Simulation summary

crystal; case; method; remark; result
cubic diamond (C); substitutional Tc atom (Tc(C)), charge 0, spin 1/2, about D2d symmetry, nucleus: C with 4 C at 1.52 to 1.55 Å, 3.92 Å from the atom with the most spin, mean of 4 alike; PBEsol on HSE06 geometries; -; "carbon-13 contact hyperfine coupling 4.19 MHz; anisotropic ¹³C HFC A_aniso (A∥ = A_iso + 2A_aniso) 0.83 MHz; net spin within the atom's Voronoi cell 0.005 electrons"
4H-SiC; C on the Si site complexed with interstitial C (C(Si)–C(i)), 4H polytype, charge -1, spin 1/2, on the quasi-cubic site of Si, about Cs symmetry, nucleus: C with 4 Si at 1.86 to 1.89 Å, 4.29 Å from the atom with the most spin, mean of 2 alike; r2SCAN on HSE06 geometries; in a test radical the isotropic part was over 25% off the all-electron value; "carbon-13 contact hyperfine coupling 11.1 MHz; anisotropic ¹³C HFC A_aniso (A∥ = A_iso + 2A_aniso) 1.08 MHz"